Calculated properties

| Compound | Symmetry | System | Method | Remark | Result |
|---|---|---|---|---|---|
| LaNiO6Br | P312 | on the lattice of LaNiO6I | HISS | - | G_VRH 54.59 GPa; Young's modulus (Voigt–Reuss–Hill average) 140.3 GPa; C11 205.6 GPa; C12 82.98 GPa; C13 59.09 GPa; C33 172.8 GPa |
| magnesium germanium phosphide | I-42d | - | DFT (r2SCAN) | - | volume 22.0 A^3/atom |
| Hg5Zn2Te7 (mercury zinc telluride) | R-3m | - | DFT (PBEsol) | - | formation energy from the elements -0.08 eV atom⁻¹ |
| Fe-Ru-Pt-Ni compound FeRuPt4Ni4 | P4mm | +0.75% isotropic strain within the (110) plane | hybrid DFT (HSE06) | - | DOS within ~0.2 eV of EF 0.408 states/eV per atom; spin polarization near the Fermi level -7.17 %; maximum site-projected spin moment 3.424 Bohr magnetons |
| HgPbZn2S3Se | Cm | on the lattice of CdHgZn2S3Se | hybrid DFT (HSE06) | - | electron effective mass m* 0.23 m₀ |
| LiNiS2 (lithium nickel sulfide) | C2/m | under 6 GPa | DFT (PBEsol) | - | DOS within ~0.4 eV of EF 0.587 states/eV per atom |
| YPo | P6_3/mmc | - | N12 | without LO-TO splitting | highest-frequency Γ mode without LO–TO splitting 164 1/cm |
| Pb2Hg2ZnTe5 (lead mercury zinc telluride) | I-4m2 | - | mTASK | - | hole effective mass mh* harmonically averaged over directions 0.531 m₀ |
| MgAl2Te4 | I422 | at 4 GPa | DFT (LDA) | - | DOS within ~0.2 eV of EF 0.086 states/eV per atom |
| LuAu2 | P6/mmm | +1.2% uniaxial strain along [0001] | vdW-DF-cx | - | volume 20.2 A^3/atom |
| Al4Ga4Se7S | P3m1 | under 4.5 GPa | rVV10 | - | volume 22.8 A^3/atom |
| V5Se2S2 | C2/m | - | optB86b-vdW | - | DOS within ~0.2 eV of EF 0.705 states/eV per atom |
| Zr6RuRh | I4/mmm | -1.2% biaxial strain in the (001) plane | PET-MAD-S 1.6 (machine-learned potential) | - | volume 20.2 A^3/atom |
| Pb3MgS4 (lead magnesium sulfide) | Pmm2 | - | HSEsol | - | calculated Eg 0.92 eV |
| In6Ga2N (indium gallium nitride) | Fm-3m | - | DFT (r2SCAN) | - | formation energy from the elements 0.26 eV atom⁻¹ |
| PtCoAl | P-62m | - | DFT (r2SCAN) | - | DOS within ~0.2 eV of EF 0.364 states/eV per atom; spin polarization near the Fermi level -20.28 %; G_VRH 43.08 GPa; Young's modulus (Voigt–Reuss–Hill average) 119.4 GPa; maximum site-projected spin moment 1.507 Bohr magnetons; ΔE (vs. C2/m phase) 166.1 meV atom⁻¹ |
| Pt3NiGe4 (platinum nickel germanide) | Pm | - | DFT (r2SCAN) | - | volume 15.7 A^3/atom |
| β-IrTi | Pm-3m | under 8 GPa | DFT (LDA) | doubtful | Fermi-surface average of vF 2.981 10⁵ m/s |
| HfIrSi (hafnium iridium silicide) | P-62m | - | DFT (LDA) | - | DOS within ~0.2 eV of EF 0.477 states/eV per atom |
| NbCoSe2 (niobium cobalt selenide) | P-4m2 | (001) biaxial strain, ε∥ = +3.6%, ε⊥ = 0 | DFT (LDA) | - | orbital magnetic moment μL of the most magnetic species 0.017 Bohr magnetons; energy difference ΔE with respect to the unstrained lattice 25.24 meV atom⁻¹; half-trace of the in-plane stress tensor (compression negative) 5.108 GPa |
| RuTi2O6 | P312 | -0.75% biaxial strain in the (0001) plane | DFT (r2SCAN) | - | net spin moment 0.22 Bohr magnetons per atom |
| CdBeZn2S4 (cadmium beryllium zinc sulfide) | I-42m | - | HLE16 | - | electron effective mass m* 0.31 m₀ |
| Mn-Cu-Ga compound Mn2CuGa | P4/mmm | - | SevenNet-l3i5 (machine-learned potential) | - | volume 13.4 A^3/atom |
| PtPd2NiGe4 | Pm | +1.5% uniaxial strain along [001] | DFT (r2SCAN) | - | DOS within ~0.2 eV of EF 0.297 states/eV per atom; energy difference ΔE with respect to the unstrained lattice 1.336 meV atom⁻¹; σ_uniaxial (tensile > 0) 1.862 GPa |
| CH4P2Se | P2_12_12 | under 0.5 GPa | rev-vdW-DF2 | - | calculated minimum direct band gap 1.146 eV |
| Sr3Zn4Si2 (strontium zinc silicide) | C2/m | - | PET-MAD-S 1.6 (machine-learned potential) | - | volume 24.1 A^3/atom |
| Pd-Co-Ni compound Pd2Co3Ni2 | R3m | -1% isotropic strain within the (11-20) plane | EAM (force field) | - | volume 12.2 A^3/atom |
| technetium hexafluoride | R-3 | under 1 GPa | r²SCAN+D3(BJ) | - | DOS within ~0.2 eV of EF 1.685 states/eV per atom |
| TiSiGe | Fdd2 | uniaxial strain ε = +1% along [100] | DFT (PBEsol) | doubtful | energy difference ΔE with respect to the unstrained lattice 0.859 meV atom⁻¹ |
| Hf-Mn-Co-Pt compound HfMnCoPt | Pmmm | - | DFT (PBEsol) | - | Young's modulus (Voigt–Reuss–Hill average) 223.2 GPa; Poisson's ratio (Voigt–Reuss–Hill average) 0.307; polycrystalline longitudinal sound velocity 4.657 km/s; aggregate shear-wave velocity VS 2.458 km/s; Debye temperature ΘD from the average sound velocity 336.9 K |
| Cu2MgSiSe4 | Pmn2_1 | +4.5% isotropic strain within the (010) plane | BLYP | - | hole effective mass mh* harmonically averaged over directions 0.742 m₀ |
| V-Al compound V3Al | Cmcm | - | r²SCAN+rVV10 | doubtful: the average over energy may be far from the value at the Fermi level itself, and can even change the other way | DOS within ~0.2 eV of EF 0.645 states/eV per atom |